Computed values

r²SCAN predicts that a (11-20)-oriented surface of rhombohedral In₄AlAs₂Sb₃ [R3m] (9.0-Å-thick slab) has a surface energy of 0.5 J/m².